Simulation summary

formula & symmetry & case & theory & remark & result \\
\hline
zinc-blende GaAs & - & As(i) center, in its lowest form at each charge & DFT-r2SCAN & - & transition level above valence band (+1/0) 0.68 eV; pressure coefficient of the transition level's height above the valence band (+1/0) -26 meV/GPa; pressure coefficient of the transition level's depth below the conduction band (+1/0) 137 meV/GPa \\
one adsorbed Cu atom at an A-type step (square microfacet) of Cu(111) with an alternating Cu–Si step edge & - & - & transition-state theory on RPBE with r²SCAN+rVV10's prefactor & the same calculation in r2SCAN+rVV10 missed its lab check on barriers; the added element's arrangement is assumed; only a scale, as the barrier is under 3 kT & rate per path of hopping on the terrace (100 °C) 1.6e+11 s⁻¹; rate per path of hopping on the terrace (250 °C) 3.3e+11 s⁻¹; rate per path of hopping on the terrace (400 °C) 4.9e+11 s⁻¹ \\
wurtzite-structure GaN with an overall cation-site Sc fraction of 41.7% and the dopants filling adjacent cation layers along c in turn & - & stress-free, Ga28Sc20N48 cell, uniform polarization reversal through the layered hexagonal structure & HSE06 on r²SCAN+rVV10 geometries & - & theoretical band gap (at the transition state) 2.95 eV \\
organosilicate glass (SiCOH) with two methyl groups to three Si (modelled as Si27C18O45H54) & - & reaction Si-CH3 + HBr → Si-Br + CH4 of one molecule with one Si-CH3 bond, at one 1.85 Å bond picked for a low transition state, with the attacked Si bonded to 3 O and 1 C, and the leaving C to 3 H and 1 Si at angles of 110°, 111° and 112° to the bond & r²SCAN on r²SCAN+rVV10 geometries & the same calculation in r2SCAN+rVV10 missed its lab check on reaction energies; the glass is a bond-switching model & reaction energy (from the free gas and the empty glass, with the by-product removed to the gas, negative if favourable) -1.06 eV \\
oxygen vacancy in amorphous In–Zn–O (In:Zn = 5:1) & - & 174-atom sample no. 3 & HSE06 + transition-state theory with r²SCAN prefactors & a learned potential made the glass; not checked against measurements; corrected for the glass's own relaxation & log10 of the defect's diffusivity in cm²/s (charge +2, at 100 °C) -19.1; log10 of the defect's diffusivity in cm²/s (charge +2, at 200 °C) -15.2; log10 of the defect's diffusivity in cm²/s (charge +2, at 300 °C) -12.6; log10 of the defect's diffusivity in cm²/s (charge +2, at 400 °C) -10.8 \\
iridium oxide (IrO2) & P4_2/mnm, no. 136 & H trapped at a vacancy of O, H next to 3 Ir and 1 O & DFT-r2SCAN & - & Bader charge of H -0.27 e; Bader volume of H 5.0 Å³ \\
Al(iPr-amd)Cl2(ads) on CoAl(110) (Al/Co surface plane) & - & iPr-amd: N,N'-diisopropylacetamidinate & rev-vdW-DF2 & this method missed its lab check; the program warned about an electronic state & adsorption energy (negative if bound) -1.62 eV; formation energy (against Al(s), CH4(g), NH3(g), HCl(g) and H2(g)) 1.40 eV \\
monoclinic HfO2 & P2_1/c, no. 14 & Va(O)–In(Hf) complex, charge -2, spin 1/2, on the O site with 3 Hf at a mean 2.08 Å, about C1 symmetry, nucleus: In with 3 O at 2.17 to 2.36 Å, part of the defect, 3.06 Å from the atom with the most spin & r²SCAN on HSE06 geometries & the sign means little, as η is near 1 & quadrupole coupling eQVzz/h of ¹¹⁵In 220 MHz \\
H interstitial near the m-HfO2(001)/a-SiO2 interface & - & 0.5 Å into the amorphous SiO2 from interface 1, bonded to 1 O at charge +1, bonded to 2 Hf at charge -1 & DFT-HSE06 & one site in one model; a metastable level; the H stays a proton, with its electrons on the stack's own atoms; its depth differs with its charge; this method missed its lab check & transition level above valence band of monoclinic HfO2 (0/-1) 3.22 eV; transition level below conduction band of monoclinic HfO2 (0/-1) 2.46 eV; transition level above valence band of amorphous SiO2 (0/-1) 3.76 eV; transition level below conduction band of amorphous SiO2 (0/-1) 3.71 eV \\
a (110) superlattice of rock-salt MgO and BeO & - & 1 and 1 cation planes in turn, stress-free, space group P21, pseudocubic axes a ≤ b & r²SCAN+rVV10 & this method missed its lab check; the rock-salt cell is probably only metastable & soft-mode frequency along a 236 cm-1; soft-mode frequency along b 330 cm-1; soft-mode frequency along c 414 cm-1; soft-mode share of the ionic permittivity along a 0.13; soft-mode share of the ionic permittivity along b 0.13; soft-mode share of the ionic permittivity along c 0.54 \\
GaN in the NaCl (B1) structure containing 25% magnesium and 25% zirconium on the metal sites & - & stress-free, one quasi-random Ga24Mg12Zr12N48 cell & r²SCAN+rVV10 & - & effective coordination number of Ga 5.7; mean bond length of Ga 2.139 Å; effective coordination number of Zr 5.9; mean bond length of Zr 2.191 Å; effective coordination number of Mg 5.9; mean bond length of Mg 2.217 Å \\
the gas-phase dissociative electron attachment e⁻ + IrH2F → IrH2 + F⁻ & - & - & PBE0-D3(BJ)//ωB97X-D3(BJ) & not checked against measurements & thermochemical threshold energy at 0 K 0.72 eV \\
the reaction cyclo[CCHCHCHCH]* → CHCHCHCHC* on Mo(321) & - & - & rev-vdW-DF2 & the barrier may be far too high, as the path may not begin at the reactant's lowest pose & C-C distance in the transition state (breaking bond) 1.92 Å; magnitude of the transition state's imaginary frequency (rigid slab) 368 cm-1; net Bader charge on the adsorbate in the transition state -1.61 e; zero-point correction to the forward barrier -0.19 eV \\
the gas-phase dissociative ionization e⁻ + ZrCpMe → ZrCp + CH3⁺ + 2 e⁻ & - & - & CCSD(T)//ωB97X-D3(BJ) & not checked against measurements; a ground state's spin is unsure & thermochemical threshold energy at 0 K 12.96 eV \\
α-quartz SiO2 & P3221 & As on Si's site next to interstitial H, net spin 1 μB at charge -1 and 0 μB at charge -2, in a metastable form at charge -2 & DFT-r2SCAN & it has rearranged away from the named sites; one charge is never the lowest (negative U); the pair isn't bound at some charges; one vibration describes it poorly; one charge would lose its carrier to a band; such barriers missed their lab check, and real ones can be far lower & classical capture barrier from the configuration-coordinate curves (electron capture at charge -1) 0.46 eV; Marcus capture barrier (electron capture at charge -1) 0.39 eV \\
Σ3 (55-1)/(117)[1-10] asymmetric tilt grain boundary in CsCl-type IrAl & - & - & DFT-r2SCAN & not checked against measurements; a lower structure may exist & work of separation to the crystal's plain, relaxed faces 3.80 J/m² \\